Computed values

AgAl4 [R-3m], on the lattice of CoAl4 by r2SCAN meta-GGA => mean distance to the nearest neighbour 2.681 Å, mean distance from the Ag site to its 6 nearest neighbours 2.692 Å
LaLuSbBi [Cm] by DFT (PBEsol) => volume 31.0 Å³ per atom
CuGa3P2Te2 [P-4m2] by HISS => volume 23.3 Å³ per atom
Ba2Pd [I4/mmm], on the lattice of Sr2Pd by r2SCAN meta-GGA => mean distance to the nearest neighbour 3.234 Å, mean distance from the Ba site to its 9 nearest neighbours 3.528 Å